Formula & Space group & Case & Theory & Remark & Relative energy vs. the P3m1 ordering with 24% heteroatomic pairs [meV per atom] \\
\hline
Bi$_2$Ti$_3$ScP$_2$ & P$\bar{6}$m2, hexagonal & P3m1 order with 28% unlike pairs & DFT-HSE06 & doubtful: it includes the strain energy of another functional's geometry & -0.619 \\